Task: estimate the r²SCAN result for CuPdMo2 [P4/nmm].
Answer: density 10.30 g/cm³, energy above competing phases 137 meV/atom, cohesive energy 4.74 eV/atom and states at Fermi level 0.75 per eV per atom

Task: estimate the r2SCAN+U result for CoCuF3 [Pmn21].
Answer: formation energy -1.86 eV/atom

Task: estimate the r²SCAN result for defect chalcopyrite HgAl2Se4 [I-4].
Answer: formation energy -0.83 eV/atom

Task: estimate the r2SCAN+U+rVV10 result for SnMnZn2O6 [P1].
Answer: magnetic moment 0.00 μB/atom

Q: What does optB88-vdW give for ordered Hf0.5Ti0.5Ta2Nb2Se8 [P3m1]?
A: The volume is 21.3 Å³/atom.

Q: What does r2SCAN+rVV10 give for Rb3SeS2 [Immm]?
A: The magnetic moment is 0.00 μB/atom.

Q: What does HSE give for VMg3O4 [Cmmm]?
A: The magnetic moment is 0.00 μB/atom.

Task: estimate the r²SCAN result for Pt4NiCo3 [P4/mmm].
Answer: largest atomic moment 2.21 μB, magnetisation 0.95 T, size of the spin polarisation at Fermi level 68 % and lead of parallel spins over the best other order 27 meV per magnetic atom